First-principles data

Within r²SCAN+rVV10, the etch step (*O)2Si(OH)2 + HCOOH(g) → (*O)Si(OCHO)(OH)2 + *OH (HCOOH breaking the Si-O back bond; once the site has reacted with 1 H2O) on SiO2 (amorphous, OH surface density 4.1/nm²) (Si site with initial Si-O bond lengths of 1.61, 1.63, 1.63 and 1.63 Å, cleavage of the 1.63 Å bond, 1.45 nm² surface cell) (remark: one patch of a glass that a learned potential made; one site of one small amorphous model; the surface is metastable, as it has a lower form) is found to have a Si-O distance at the transition state (a bond that the reaction forms) of 1.75 Å, a O-H distance at the transition state (a bond that the reaction forms) of 1.03 Å, an oxygen–hydrogen separation in the transition state for the bond that breaks of 1.45 Å and a silicon–oxygen separation in the transition state for the bond that breaks of 2.08 Å.